Calculated properties

Formula	System	Theory	Remark	Result
β-Si3N4(0001) with 6.0 OH and 6.0 NH per nm², carrying the product of O-H* + Ru(tmm)(CO)3 → O-Ru(CO)3(tmm·H)*	reaction Ru(CO)3(tmm·H)* + H2 → RuH(CO)3(tmm·H)* + H* (with that H on an atom that held the fragment), 1.50 nm² cell, gas at 10 Pa	transition-state theory on HSE06-D3(BJ)//r2SCAN+rVV10	not checked against measurements; the product can fall back, so it assumes a further step that takes 1 s; the slab has a lower form; with estimated vibrations	log10 of the net rate per site in s⁻¹, ignoring competing reactions (150 °C) -7.8; log10 of the net rate per site in s⁻¹, ignoring competing reactions (250 °C) -7.9; log10 of the net rate per site in s⁻¹, ignoring competing reactions (350 °C) -8.0; log10 of the net rate per site in s⁻¹, ignoring competing reactions (450 °C) -8.1
amorphous HfO2 with 6.7 OH per nm²	reaction O-[C3H9Si]* + HfCp2Me2 → O-Hf(C5H5)2Me* + [C3H9Si]Me (HfCp2Me2 = bis(cyclopentadienyl)dimethylhafnium) at a full inhibitor layer of (dimethylamino)trimethylsilane (bound by SiMe3(NMe2) + H* → SiC3H9* + C2H7N; 2.5 per nm²), less one molecule per cell,, 1.19 nm² cell, gas at 10 Pa	transition-state theory on HSE06-D3(BJ)//r2SCAN+rVV10	not checked against measurements; a higher saddle may lie on the way; an unconfirmed saddle; one patch of a glass that a learned potential made; with estimated vibrations	log10 of the net rate per site in s⁻¹, ignoring competing reactions (150 °C) -30.0; log10 of the net rate per site in s⁻¹, ignoring competing reactions (250 °C) -24.4; log10 of the net rate per site in s⁻¹, ignoring competing reactions (350 °C) -20.9
α-cristobalite SiO2(101) with 4.9 NH2 per nm²	reaction aniline → NHPh* + H* (by N-H scission, opening one of the surface's Si-O bonds), 1.63 nm² cell, gas at 10 Pa	transition-state theory on HSE06-D3(BJ)//r2SCAN+rVV10	r2SCAN+rVV10 missed its lab check on sticking probabilities; the product can fall back, so it assumes a further step that takes 1 s; the slab has a lower form; the surface is metastable, as it has a lower form; with estimated vibrations	log10 of the net rate per site in s⁻¹, ignoring competing reactions (150 °C) -22.2; log10 of the net rate per site in s⁻¹, ignoring competing reactions (250 °C) -20.7; log10 of the net rate per site in s⁻¹, ignoring competing reactions (350 °C) -19.7; log10 of the net rate per site in s⁻¹, ignoring competing reactions (450 °C) -18.9
Ru (0001), bare	reaction Ru(PhEt)(Et-chd) → Ru(PhEt)* + Et-chd* (Ru(PhEt)(Et-chd) = (1-ethyl-1,4-cyclohexadiene)(ethylbenzene)ruthenium) at a full inhibitor layer of butanal (bound by butanal → C4H7O* + ½ H2; 3.8 per nm²), 1.57 nm² cell, gas at 10 Pa	transition-state theory on rev-vdW-DF2//r2SCAN+rVV10	not checked against measurements; a surface atom is drawn up, over an unknown barrier; from a constrained structure, not a true saddle; its electronic state is in doubt; the final products' energy is unknown; the inhibitors move aside, over an unknown barrier; with estimated vibrations	log10 of the net rate per site in s⁻¹, ignoring competing reactions (150 °C) -57.2; log10 of the net rate per site in s⁻¹, ignoring competing reactions (250 °C) -46.3; log10 of the net rate per site in s⁻¹, ignoring competing reactions (350 °C) -38.9